Relaxed structures from a DFT study of these cases:
- an N vacancy with added H near the interface of SiO2 on the polar faces of GaN
- an N vacancy near the interface of SiO2 on the polar faces of GaN

They can include metastable forms and reference structures, such as a clean host or a free molecule. Learned potentials proposed many of the starting structures, and made any amorphous part.

A periodic cell (Ga79H7N74O73Si33, charge -1, net moment 1 μB), relaxed in HSE06:
266
Lattice="11.4786 0 0 -0.4415 11.4701 0 0.483 -0.349 25.1699" pbc="T T T"
N 2.306 8.902 0.421
N 8.466 7.26 0.491
N 4.606 11.168 0.585
N 9.389 4.237 0.676
N 6.257 4.935 0.72
N 3.235 5.785 0.695
N 0.126 6.528 0.704
N 5.42 8.069 0.669
N 1.899 0.515 0.838
N 1.023 3.525 0.831
N 10.719 9.623 0.806
N 7.73 10.407 0.819
N 10.323 1.246 0.885
N 7.207 1.981 0.875
N 4.124 2.779 0.946
Ga 1.891 7.112 1.247
Ga 10.266 7.794 1.237
Ga 4.083 9.405 1.206
Ga 3.733 0.941 1.337
Ga 8.023 5.487 1.25
Ga 7.207 8.604 1.312
Ga 1.037 10.146 1.311
Ga 6.77 0.17 1.371
Ga 8.986 2.489 1.422
Ga 2.776 4.05 1.426
Ga 11.13 4.789 1.351
Ga 5.01 6.257 1.356
Ga 0.573 1.763 1.485
Ga 5.893 3.243 1.511
Ga 9.462 10.947 1.474
N 8.075 5.557 3.228
N 1.919 7.108 3.212
N 10.268 7.84 3.212
N 4.109 9.378 3.194
N 6.769 0.185 3.321
N 3.699 0.955 3.306
N 11.159 4.781 3.297
N 5.006 6.317 3.288
N 7.205 8.599 3.251
N 1.043 10.134 3.258
N 0.598 1.744 3.396
N 8.966 2.505 3.365
N 5.89 3.256 3.416
N 2.784 4.041 3.352
N 9.428 10.915 3.387
Ga 1.931 0.447 3.942
Ga 3.234 5.839 3.933
Ga 0.142 6.584 3.87
Ga 8.523 7.324 3.914
Ga 5.434 8.11 3.91
Ga 2.368 8.871 3.909
Ga 10.757 9.611 3.916
Ga 4.562 11.14 3.941
Ga 10.303 1.239 4.004
Ga 7.21 1.964 3.999
Ga 4.109 2.745 3.985
Ga 1.015 3.539 3.987
Ga 9.387 4.305 3.956
Ga 6.337 5.062 3.972
Ga 7.649 10.376 3.956
N 0.161 6.586 5.817
N 10.772 9.646 5.848
N 1.924 0.462 5.884
N 10.308 1.244 5.939
N 7.204 1.982 5.927
N 4.117 2.764 5.924
N 1.02 3.534 5.913
N 9.389 4.315 5.899
N 6.337 5.072 5.909
N 3.252 5.84 5.867
N 8.535 7.346 5.857
N 5.455 8.112 5.868
N 2.378 8.881 5.856
N 7.653 10.386 5.899
N 4.57 11.153 5.892
Ga 3.685 0.964 6.527
Ga 0.613 1.739 6.546
Ga 8.964 2.523 6.54
Ga 2.79 4.068 6.519
Ga 11.165 4.821 6.508
Ga 1.918 7.1 6.505
Ga 10.312 7.863 6.476
Ga 1.052 10.149 6.518
Ga 9.431 10.9 6.509
Ga 6.778 0.194 6.551
Ga 5.897 3.289 6.555
Ga 8.083 5.598 6.599
Ga 5.011 6.337 6.564
Ga 7.221 8.601 6.567
Ga 4.14 9.37 6.554
N 2.776 4.087 8.442
N 11.155 4.816 8.439
N 1.933 7.101 8.435
N 10.351 7.899 8.374
N 9.44 10.914 8.443
N 6.788 0.206 8.497
N 3.689 0.979 8.469
N 0.629 1.741 8.51
N 8.95 2.52 8.469
N 5.897 3.298 8.499
N 5.018 6.324 8.506
N 7.235 8.607 8.515
N 4.152 9.376 8.502
N 1.077 10.175 8.464
N 8.074 5.615 8.55
Ga 10.285 1.243 9.033
Ga 4.093 2.805 9.037
Ga 0.151 6.615 9.047
Ga 7.194 2.001 9.145
Ga 1.021 3.582 9.078
Ga 9.39 4.308 9.125
Ga 2.361 8.862 9.115
Ga 10.79 9.656 9.09
Ga 7.689 10.386 9.111
Ga 4.573 11.181 9.098
Ga 1.96 0.45 9.155
Ga 6.314 5.074 9.245
Ga 3.247 5.85 9.169
Ga 5.494 8.074 9.234
Ga 8.621 7.404 9.285
N 4.015 2.819 10.919
N 10.3 1.266 10.955
N 0.961 3.575 11.041
N 9.362 4.246 11.039
N 0.076 6.634 10.953
N 10.827 9.676 11.031
N 7.151 1.979 11.11
N 3.186 5.84 11.084
N 5.408 8.06 11.147
N 2.348 8.874 11.056
N 7.76 10.507 11.054
N 4.534 11.195 11.066
N 1.962 0.479 11.245
N 6.217 5.005 11.261
Ga 0.575 1.77 11.379
Ga 10.056 7.839 11.353
Ga 4.148 9.356 11.43
H 7.478 9.589 11.408
Ga 11.101 4.884 11.611
Ga 6.766 0.181 11.723
Ga 3.773 1.1 11.692
Ga 8.948 2.485 11.709
Ga 5.74 3.173 11.689
Ga 2.738 4.085 11.738
Ga 9.562 10.961 11.669
Ga 8.03 5.497 11.834
Ga 1.822 7.083 11.77
Ga 1.063 10.081 11.848
Ga 4.911 6.381 11.921
O 4.864 2.006 13.178
H 2.68 3.9 13.257
H 1.678 6.971 13.289
O 10.517 -0.154 13.396
O 11.002 5.198 13.404
O 6.138 11.079 13.405
O 8.99 2.02 13.459
O 8.319 4.905 13.561
Ga 9.032 8.063 13.555
O 1.375 9.692 13.608
O 4.726 6.358 13.78
O 7.637 8.996 14.125
Si 9.672 0.86 14.341
Si 9.703 5.169 14.305
Si 6.978 10.398 14.581
Si 4.872 2.355 14.781
O 6.028 3.5 14.929
Si 2.262 9.42 14.904
O 3.092 8.031 14.987
O 3.377 10.606 14.956
O 8.567 -0.047 15.11
Si 3.869 6.615 15.115
O 9.469 6.714 15.077
O 3.416 2.872 15.255
O 2.74 5.437 15.324
O 10.622 1.592 15.445
O 9.928 4.21 15.557
O 5.278 1.123 15.731
O 5.892 10.163 15.773
O 0.906 3.454 15.851
Si 2.437 3.972 15.93
O 7.354 5.636 16.027
Si 4.544 11.022 15.991
Si 10.856 3.029 16.143
Si 6.753 4.116 16.232
O 1.38 9.497 16.251
Si 8.492 6.721 16.428
O 4.754 6.653 16.537
O 8.169 8.283 16.735
O 7.833 3.087 16.842
O 10.38 9.743 16.864
O 5.6 4.311 17.352
O 2.724 4.033 17.5
Si 0.399 9.528 17.493
Si 8.937 9.47 17.546
O 4.022 10.772 17.499
O 10.322 2.95 17.694
O 9.155 6.211 17.809
O 7.98 10.749 17.77
Si 5.263 5.82 17.851
Si 8.759 2.971 18.176
O 0.49 8.125 18.32
O 0.792 10.759 18.491
O 6.638 6.295 18.648
Si 2.749 4.794 18.899
Si 4.737 -0.245 19.021
O 8.427 1.617 18.971
O 4.083 5.725 18.955
Si 8.158 5.806 19.046
Si 7.882 0.109 19.066
O 1.45 5.738 19.094
O 9.352 9.045 19.052
O 6.297 0.092 19.163
O 8.352 4.2 19.172
O 3.927 1.131 19.289
Si 0.973 7.207 19.565
Si 1.085 -0.216 20.036
O 2.782 3.592 19.958
O 3.875 10.002 20.009
O 1.6 1.291 20.323
Si 3.052 2.047 20.301
O 2.251 7.91 20.252
O 8.626 6.529 20.405
Si 9.379 9.992 20.375
O 8.018 10.851 20.401
O 10.566 11.085 20.424
O 11.236 6.992 20.634
Si 2.757 9.284 20.933
O 1.491 10.286 21.004
Si 9.781 7.264 21.274
O 9.549 8.853 21.483
O 3.911 2.184 21.659
O 5.35 0.07 22.323
O 3.197 8.918 22.453
Si 4.824 1.504 22.787
O 9.632 6.714 22.81
O 5.732 8.998 23.385
O 6.034 2.286 23.53
O 4.933 4.527 23.475
O 11.075 4.623 23.523
O 2.344 5.101 23.538
O 1.093 7.693 23.53
O 9.804 2.27 23.59
O 8.366 4.425 23.611
O 6.981 6.609 23.643
O 1.137 1.224 23.721
O 7.799 -0.214 23.782
O 4.289 6.956 23.792
Si 2.273 8.734 23.79
O 8.344 8.677 23.798
Ga 5.613 10.737 23.766
O 9.918 10.698 23.803
O 3.712 1.067 23.947
Ga 6.607 4.042 23.946
Ga 0.772 5.93 23.923
Si 8.532 7.092 23.93
O 1.661 10.247 23.858
Si 9.801 3.805 24.027
Ga 10.87 0.935 24.088
Si 3.792 5.43 24.074
Si 5.745 7.604 24.075
Si 8.457 10.209 24.226
Si 2.324 0.32 24.258
H 7.665 1.597 25.022
H 1.516 3.122 24.981
H 11.15 9.395 24.962
H 4.684 2.45 25.102

A periodic cell (Ga79H7N74O73Si33, charge -2), relaxed in HSE06:
266
Lattice="11.4786 0 0 -0.4415 11.4701 0 0.483 -0.349 25.1699" pbc="T T T"
N 2.311 8.922 0.422
N 8.473 7.283 0.483
N 4.612 11.19 0.589
N 9.393 4.258 0.677
N 6.262 4.955 0.719
N 3.238 5.805 0.701
N 0.13 6.55 0.708
N 5.426 8.088 0.673
N 1.907 0.539 0.837
N 1.027 3.547 0.835
N 10.726 9.647 0.806
N 7.736 10.426 0.812
N 10.328 1.268 0.886
N 7.213 2.001 0.875
N 4.128 2.801 0.947
Ga 10.271 7.817 1.243
Ga 4.089 9.425 1.213
Ga 3.74 0.963 1.348
Ga 8.028 5.51 1.254
Ga 1.894 7.134 1.256
Ga 7.215 8.624 1.315
Ga 1.044 10.169 1.317
Ga 6.778 0.191 1.378
Ga 8.99 2.512 1.429
Ga 2.78 4.071 1.437
Ga 11.133 4.811 1.359
Ga 5.014 6.276 1.363
Ga 0.578 1.785 1.49
Ga 5.898 3.264 1.516
Ga 9.466 10.969 1.477
N 8.079 5.582 3.227
N 1.922 7.131 3.216
N 10.272 7.865 3.214
N 4.115 9.401 3.196
N 6.775 0.208 3.323
N 3.705 0.978 3.31
N 11.162 4.805 3.3
N 5.009 6.339 3.291
N 7.21 8.623 3.251
N 1.048 10.158 3.259
N 0.602 1.769 3.398
N 8.97 2.529 3.366
N 5.895 3.279 3.417
N 2.787 4.064 3.359
N 9.432 10.94 3.387
Ga 3.239 5.863 3.945
Ga 0.144 6.608 3.883
Ga 8.527 7.347 3.925
Ga 5.44 8.131 3.921
Ga 2.373 8.895 3.917
Ga 10.76 9.636 3.925
Ga 1.935 0.472 3.951
Ga 10.305 1.264 4.014
Ga 7.215 1.989 4.01
Ga 4.114 2.769 3.998
Ga 1.016 3.564 4
Ga 9.39 4.331 3.967
Ga 6.341 5.085 3.982
Ga 7.655 10.399 3.966
Ga 4.568 11.163 3.951
N 0.163 6.611 5.823
N 1.929 0.491 5.885
N 10.309 1.274 5.942
N 7.208 2.009 5.933
N 4.121 2.788 5.93
N 1.019 3.562 5.921
N 9.39 4.343 5.902
N 6.339 5.095 5.911
N 3.255 5.865 5.874
N 8.538 7.371 5.86
N 5.461 8.134 5.871
N 2.385 8.905 5.857
N 10.776 9.674 5.851
N 7.659 10.412 5.901
N 4.576 11.177 5.895
Ga 3.69 0.986 6.539
Ga 2.79 4.093 6.531
Ga 11.162 4.849 6.532
Ga 1.918 7.125 6.519
Ga 10.312 7.889 6.496
Ga 1.06 10.175 6.523
Ga 9.435 10.931 6.522
Ga 6.785 0.22 6.565
Ga 0.615 1.765 6.561
Ga 8.967 2.556 6.56
Ga 5.902 3.316 6.573
Ga 8.084 5.625 6.622
Ga 5.017 6.359 6.581
Ga 7.227 8.627 6.588
Ga 4.147 9.392 6.566
N 2.773 4.11 8.447
N 1.934 7.126 8.442
N 10.353 7.933 8.382
N 9.447 10.953 8.449
N 6.796 0.236 8.504
N 3.694 1 8.474
N 0.631 1.768 8.514
N 8.951 2.558 8.482
N 5.897 3.321 8.51
N 11.146 4.847 8.458
N 5.023 6.343 8.517
N 7.237 8.642 8.519
N 4.161 9.399 8.506
N 1.094 10.205 8.456
N 8.065 5.639 8.553
Ga 4.092 2.828 9.045
Ga 10.283 1.284 9.059
Ga 1.014 3.611 9.095
Ga 0.142 6.652 9.071
Ga 2.369 8.887 9.123
Ga 10.802 9.686 9.081
Ga 7.699 10.413 9.126
Ga 4.584 11.203 9.11
Ga 1.962 0.477 9.167
Ga 7.201 2.029 9.168
Ga 9.368 4.351 9.172
Ga 3.248 5.874 9.178
Ga 5.51 8.094 9.245
Ga 6.326 5.096 9.28
Ga 8.624 7.429 9.385
N 3.996 2.827 10.92
N 10.29 1.328 10.972
N 0.948 3.606 11.046
N 0.09 6.676 10.971
N 10.884 9.763 10.999
N 7.147 2.008 11.123
N 9.314 4.311 11.083
N 3.184 5.853 11.086
N 2.365 8.9 11.059
N 7.787 10.555 11.069
N 4.555 11.212 11.072
N 1.97 0.514 11.248
N 5.41 8.064 11.156
N 6.185 4.987 11.288
Ga 0.569 1.799 11.408
Ga 4.166 9.375 11.437
H 7.519 9.633 11.418
Ga 10.155 7.979 11.47
Ga 11.074 4.927 11.622
Ga 3.778 1.108 11.692
Ga 5.718 3.173 11.685
Ga 2.725 4.101 11.742
Ga 9.598 11.004 11.672
Ga 6.79 0.217 11.76
Ga 8.928 2.542 11.794
Ga 1.833 7.104 11.775
Ga 4.907 6.381 11.927
Ga 1.09 10.125 11.853
Ga 7.931 5.477 12.062
Ga 8.447 7.651 13.082
O 4.855 1.979 13.174
O 10.71 -0.102 13.35
H 2.691 3.89 13.259
H 1.702 6.97 13.293
O 8.866 1.757 13.439
O 11.026 5.088 13.426
O 6.126 11.092 13.431
O 8.4 4.485 13.615
O 1.408 9.676 13.597
O 4.688 6.316 13.787
O 7.378 8.809 13.943
Si 9.704 0.713 14.324
Si 9.722 5.036 14.333
Si 6.96 10.246 14.505
Si 4.882 2.306 14.778
O 6.012 3.469 14.927
Si 2.272 9.385 14.899
O 3.419 10.541 14.935
O 9.434 6.571 15.005
O 3.051 7.971 15.024
O 8.26 11.099 15.013
Si 3.828 6.552 15.12
O 3.426 2.803 15.267
O 2.705 5.361 15.323
O 10.549 1.505 15.473
O 10.025 4.163 15.639
O 5.306 1.075 15.722
O 5.922 10.105 15.766
O 0.939 3.275 15.89
Si 2.435 3.889 15.935
O 7.31 5.627 16.011
Si 4.58 10.969 15.969
Si 10.868 2.918 16.179
Si 6.759 4.094 16.211
O 1.394 9.507 16.246
Si 8.501 6.7 16.337
O 4.711 6.585 16.544
O 8.207 8.282 16.625
O 7.855 3.072 16.812
O 10.401 9.782 16.877
O 5.62 4.261 17.358
O 2.736 3.991 17.502
Si 0.413 9.534 17.484
Si 8.929 9.467 17.474
O 4.031 10.734 17.476
O 10.329 2.839 17.732
O 7.969 10.747 17.734
Si 5.26 5.766 17.849
O 9.128 6.221 17.758
Si 8.754 2.941 18.162
O 0.495 8.131 18.321
O 0.84 10.755 18.485
O 6.623 6.271 18.645
Si 2.742 4.762 18.892
Si 7.858 0.085 19.037
O 8.363 1.607 18.969
O 4.091 5.666 18.97
Si 8.158 5.798 18.999
O 9.297 9.011 18.993
Si 4.274 11.203 18.995
O 8.369 4.193 19.136
O 1.451 5.725 19.063
O 6.275 0.051 19.159
O 3.909 1.117 19.258
Si 0.975 7.189 19.548
Si 1.078 -0.25 20.028
O 2.732 3.563 19.959
O 3.832 10.001 20
Si 3.046 2.023 20.29
O 2.258 7.872 20.253
Si 9.358 9.96 20.311
O 1.607 1.245 20.356
O 8.633 6.504 20.372
O 8.003 10.825 20.368
O 10.546 11.056 20.355
O 11.24 6.967 20.619
Si 2.735 9.259 20.929
O 1.441 10.225 21.008
Si 9.777 7.245 21.243
O 9.547 8.836 21.433
O 3.937 2.181 21.626
O 5.346 0.072 22.335
O 3.193 8.911 22.447
Si 4.834 1.517 22.777
O 9.623 6.72 22.789
O 5.736 9.016 23.393
O 6.047 2.3 23.512
O 4.928 4.532 23.486
O 11.077 4.649 23.526
O 2.346 5.129 23.541
O 1.085 7.722 23.542
O 9.815 2.293 23.588
O 8.367 4.437 23.611
O 6.988 6.631 23.644
O 1.142 1.246 23.722
O 7.806 -0.196 23.776
O 4.3 6.968 23.794
O 8.362 8.699 23.781
Si 2.275 8.754 23.793
O 9.926 10.721 23.798
Ga 5.62 10.755 23.778
O 3.713 1.111 23.94
Ga 6.609 4.055 23.948
Ga 0.773 5.955 23.93
Si 8.54 7.114 23.92
O 1.687 10.276 23.851
Si 9.805 3.826 24.03
Ga 10.876 0.957 24.093
Si 3.795 5.447 24.082
Si 5.751 7.622 24.082
Si 8.466 10.229 24.22
Si 2.335 0.348 24.258
H 7.672 1.617 25.021
H 1.522 3.145 24.984
H 11.156 9.416 24.962
H 4.678 2.47 25.104

A periodic cell (Ga79H6N74O73Si33, charge +3), relaxed in r2SCAN:
265
Lattice="11.4786 0 0 -0.4415 11.4701 0 0.483 -0.349 25.1699" pbc="T T T"
H 4.138 2.697 0.002
N 8.428 7.204 0.47
N 2.329 8.762 0.568
N 9.373 4.174 0.705
N 5.375 7.993 0.706
N 4.565 11.104 0.666
N 1.892 0.389 0.8
N 6.234 4.878 0.774
N 3.2 5.708 0.753
N 0.109 6.457 0.763
N 10.71 9.539 0.807
N 10.31 1.161 0.878
N 7.187 1.913 0.911
N 1 3.43 0.852
N 7.692 10.332 0.851
N 4.093 2.693 1.019
Ga 8.006 5.428 1.263
Ga 1.864 7.041 1.348
Ga 10.234 7.716 1.251
Ga 7.172 8.526 1.328
Ga 4.039 9.328 1.292
Ga 1.05 10.015 1.31
Ga 6.738 0.103 1.406
Ga 3.688 0.853 1.404
Ga 8.976 2.411 1.42
Ga 11.113 4.709 1.379
Ga 4.974 6.183 1.405
Ga 0.574 1.641 1.463
Ga 5.868 3.17 1.536
Ga 2.744 3.966 1.471
Ga 9.446 10.86 1.468
N 11.121 4.691 3.345
N 8.034 5.474 3.275
N 1.864 7.006 3.327
N 10.221 7.747 3.26
N 7.157 8.507 3.295
N 4.066 9.292 3.291
N 0.994 10.036 3.299
N 6.722 0.101 3.371
N 3.643 0.862 3.376
N 0.564 1.644 3.407
N 8.93 2.412 3.39
N 2.736 3.954 3.411
N 4.949 6.231 3.35
N 9.393 10.816 3.408
N 5.842 3.17 3.461
Ga 0.083 6.488 3.93
Ga 8.48 7.238 3.943
Ga 5.382 8.022 3.949
Ga 10.715 9.513 3.946
Ga 1.875 0.338 3.977
Ga 10.265 1.14 4.006
Ga 7.168 1.88 4.012
Ga 4.057 2.654 4.018
Ga 0.967 3.436 4.01
Ga 9.35 4.211 3.966
Ga 6.286 4.974 3.988
Ga 3.182 5.743 3.997
Ga 2.311 8.783 3.967
Ga 7.61 10.294 3.96
Ga 4.516 11.055 3.988
N 1.854 0.341 5.946
N 9.339 4.211 5.946
N 0.08 6.481 5.929
N 8.469 7.249 5.939
N 5.375 8.014 5.936
N 10.706 9.52 5.924
N 7.595 10.298 5.933
N 10.246 1.129 5.974
N 7.136 1.89 5.965
N 4.042 2.663 5.984
N 0.952 3.43 5.965
N 6.262 4.976 5.956
N 3.181 5.738 5.96
N 2.296 8.781 5.952
N 4.5 11.055 5.963
Ga 8.902 2.413 6.535
Ga 10.243 7.757 6.549
Ga 7.135 8.529 6.546
Ga 9.374 10.787 6.536
Ga 6.711 0.101 6.563
Ga 3.608 0.863 6.568
Ga 0.552 1.629 6.562
Ga 5.821 3.188 6.564
Ga 2.714 3.959 6.57
Ga 11.109 4.7 6.567
Ga 8.013 5.47 6.576
Ga 4.94 6.237 6.6
Ga 1.845 6.998 6.568
Ga 4.056 9.277 6.592
Ga 0.97 10.045 6.594
N 6.705 0.106 8.535
N 3.594 0.872 8.536
N 0.557 1.614 8.533
N 8.872 2.416 8.487
N 5.808 3.209 8.538
N 2.68 3.976 8.525
N 1.828 6.991 8.542
N 7.127 8.54 8.536
N 9.382 10.773 8.508
N 11.092 4.678 8.569
N 7.99 5.474 8.59
N 4.935 6.231 8.599
N 10.222 7.758 8.557
N 4.048 9.271 8.594
N 0.956 10.046 8.6
Ga 10.222 1.133 9.013
Ga 7.11 1.907 9.13
Ga 4.014 2.695 9.075
Ga 9.306 4.168 9.127
Ga 0.073 6.477 9.136
Ga 8.441 7.272 9.054
Ga 7.615 10.323 9.146
Ga 4.489 11.092 9.13
Ga 1.861 0.352 9.236
Ga 0.958 3.386 9.159
Ga 3.151 5.73 9.221
Ga 5.395 8.004 9.202
Ga 2.26 8.751 9.196
Ga 10.686 9.521 9.222
Ga 6.231 4.955 9.257
N 10.178 1.153 10.899
N 3.964 2.748 10.968
N 7.07 1.917 11.093
N 9.277 4.166 11.144
N 0.012 6.441 11.115
O 8.377 7.305 11.071
N 7.675 10.348 11.098
N 4.47 11.103 11.126
N 0.892 3.333 11.208
N 3.144 5.739 11.167
N 5.422 8.034 11.239
N 2.272 8.729 11.181
N 1.879 0.349 11.301
N 10.691 9.438 11.322
N 6.257 4.963 11.374
Ga 11.067 4.642 11.491
Ga 4.033 9.307 11.496
Ga 6.715 0.132 11.705
Ga 3.692 1.011 11.743
Ga 0.389 1.496 11.722
Ga 8.851 2.334 11.679
Ga 9.457 10.888 11.687
Ga 5.691 3.08 11.753
Ga 2.688 3.946 11.826
Ga 8.062 5.477 11.814
Ga 10.171 7.627 11.789
Ga 4.864 6.252 11.948
Ga 1.807 6.946 11.909
Ga 7.106 8.702 11.905
Ga 1.028 10.009 11.99
O 10.933 0.321 13.18
O 4.825 1.88 13.167
O 9.308 6.264 13.165
H 2.67 3.867 13.349
H 1.491 6.837 13.407
O 6.262 11.226 13.445
O 8.892 1.983 13.458
O 7.558 8.918 13.657
O 4.86 6.424 13.754
O 1.412 9.863 13.76
Si 9.828 0.945 14.26
Si 7.158 10.319 14.418
O 6.185 3.463 14.601
Si 5.007 2.318 14.736
O 10.28 4.321 14.715
Si 9.452 5.708 14.725
O 3.086 8.075 14.805
O 8.548 11.125 14.809
Si 2.433 9.543 14.948
O 3.66 10.606 14.932
Si 3.967 6.739 15.057
O 7.942 5.397 15.249
O 3.624 2.914 15.312
O 2.93 5.503 15.32
O 10.627 1.753 15.405
O 1.058 3.545 15.58
O 10.32 6.798 15.583
O 5.545 1.155 15.699
O 6.197 10.159 15.724
Si 10.963 3.284 15.806
Si 6.996 4.175 15.819
Si 2.582 4.022 15.872
Si 4.846 11.043 15.967
O 4.885 7.009 16.387
O 1.707 9.655 16.404
O 7.93 3.11 16.588
O 9.054 8.75 16.715
O 10.747 10.599 16.82
O 5.881 4.688 16.861
Si 10.09 7.547 17
O 10.356 3.52 17.311
O 2.662 4.071 17.462
Si 0.583 9.922 17.481
Si 9.317 10.157 17.486
O 4.324 10.858 17.473
Si 5.435 6.071 17.594
O 8.099 11.165 17.668
O 0.088 8.135 17.825
Si 8.848 3.253 17.931
O 9.487 6.512 18.022
O 6.777 6.611 18.357
O 4.233 5.816 18.654
O 0.999 10.803 18.743
Si 2.862 4.943 18.787
O 8.674 1.949 18.853
O 8.309 4.471 18.857
Si 8.203 6.08 18.93
Si 4.911 -0.078 19
Si 8.036 0.473 19.039
O 1.558 5.953 18.965
O 9.77 9.685 18.974
O 6.452 0.393 19.18
O 4.028 1.272 19.215
Si 0.848 7.345 19.351
O 1.964 8.422 19.71
O 2.987 3.814 19.917
O 4.015 10.121 19.919
Si 1.284 0.003 20.259
O 1.747 1.542 20.329
Si 3.226 2.244 20.262
O 8.661 -0.242 20.355
O 8.498 6.723 20.375
O 11.122 7.181 20.415
Si 9.556 10.338 20.451
O 11.235 -0.147 20.751
Si 2.82 9.401 20.76
Si 9.694 7.434 21.216
O 1.791 10.576 21.191
O 9.481 9.029 21.378
O 4.094 2.33 21.608
O 3.184 8.523 22.047
O 5.29 0.097 22.39
O 9.58 6.819 22.726
Si 4.828 1.569 22.819
O 4.963 4.68 23.505
O 11.019 4.694 23.536
O 5.482 8.983 23.459
O 1.13 0.729 23.58
O 6.033 2.331 23.596
O 9.897 2.254 23.597
O 2.299 4.971 23.596
O 6.875 6.582 23.629
O 1.249 7.641 23.555
Si 2.642 8.457 23.647
O 8.371 4.45 23.652
O 7.696 -0.259 23.837
O 8.174 8.634 23.784
O 2.458 10.098 23.811
O 9.817 10.617 23.788
Ga 5.496 10.735 23.847
O 3.634 1.237 23.929
O 4.063 7.028 23.863
Si 8.458 7.049 23.893
Si 9.809 3.787 24.047
Ga 6.599 4.067 23.99
Ga 0.779 5.918 23.977
Ga 10.877 0.826 24.069
Si 3.717 5.388 24.142
Si 5.654 7.58 24.12
Si 2.467 0.138 24.195
Si 8.362 10.155 24.246
H 1.53 3.084 24.998
H 11.142 9.281 24.956
H 7.621 1.531 25.055
